Simulation summary

With SevenNet-l3i5 (machine-learned potential), we obtain for WMoCr2C2 (Pm) (remark: without LO-TO splitting) a top optical phonon of 653 cm-1. Calculations on HoSb₂O₄Cl (No. 123) with DFT (PBEsol) yield a largest spin moment on one atom of 3.846 μB. Calculations on Li₄In₂Al₂Se₃S₅ (No. 1) with PBEsol+D3 yield a computed smallest direct gap of 2.606 eV. Calculations on CdZn₃S₃Se (No. 8) with hybrid DFT (HSE06) yield a computed smallest direct gap of 2.636 eV. With hybrid DFT (HSE06), we obtain for Hf₂Ni₂AlAs (No. 122) a computed band gap of 0.71 eV. With PET-MAD-S 1.6 (machine-learned potential), we obtain for NaAg₃HfS₄ (No. 46) an energy of formation of -0.82 eV/atom. Calculations on C10H20MgO12 (P-1) (at 0.5 GPa) with PET-OMat-S+D3(BJ) (machine-learned potential) yield a lowest optical phonon at the zone centre (negative if imaginary) of 60.45 cm⁻¹. Calculations on Nb₄W₂Mo₃ (No. 164) with PET-OMAD-S (machine-learned potential) yield a bulk modulus of 215 GPa. With MGGAC, we obtain for PtTe (No. 194) a density of states within about 0.2 eV of the Fermi level of 0.511 states/eV per atom and a mean Fermi velocity of 6.308 10⁵ m/s. Calculations on gamma-manganese sulfide (at p = 4.5 GPa) with HSE12s (remark: not the ground state) yield a net moment of 2.50 μB/atom. Calculations on HfSb (No. 160) with SCAN (remark: doubtful: it includes the strain energy of another functional's geometry) yield an energy relative to the P63/mmc structure of 51.60 meV/atom. With hybrid DFT (HSE06), we obtain for Mg₅SSeTe₃ (No. 160) (-2.4% [1-100] uniaxial strain) a computed band gap of 2.39 eV.